Simulation summary

* ordered InBr₀.₇₅Cl₀.₂₅ [#8]: r2SCAN meta-GGA mass per unit volume 4.769 g/cm^3, avg. NN distance rNN 2.947 angstrom, a 9.086 angstrom, b-axis length 9.114 angstrom, unit cell dimension c 6.591 angstrom, conventional unit-cell parameter β 110.4 deg